Simulation summary

Crystal & Symmetry & Method & Result \\
\hline
La₃CuO₆ & P2/m & DFT (r2SCAN) & stiffness coefficient c11 196 GPa; stiffness coefficient c12 91.3 GPa; stiffness coefficient c13 107 GPa; stiffness coefficient c22 284 GPa; stiffness coefficient c23 55.9 GPa; stiffness coefficient c33 191 GPa \\
C₁₂H₂₂N₁₀O₈ & P1̄ & r²SCAN+rVV10 & stiffness coefficient c44 5.7 GPa; stiffness coefficient c55 8.6 GPa; stiffness coefficient c66 14.7 GPa; stiffness coefficient c14 0.5 GPa; stiffness coefficient c15 7.0 GPa; stiffness coefficient c16 4.6 GPa \\
ScMg₄In₅ & P4/mmm & DFT (r2SCAN) & stiffness coefficient c11 80.0 GPa; stiffness coefficient c12 34.1 GPa; stiffness coefficient c13 41.3 GPa; stiffness coefficient c33 73.7 GPa; stiffness coefficient c44 16.6 GPa; stiffness coefficient c66 29.4 GPa \\
SrMgVF₆ & P3̄1c & r²SCAN+U & stiffness coefficient c11 115 GPa; stiffness coefficient c12 63.1 GPa; stiffness coefficient c13 57.1 GPa; stiffness coefficient c33 82.1 GPa; stiffness coefficient c44 40.6 GPa; stiffness coefficient c15 11.3 GPa \\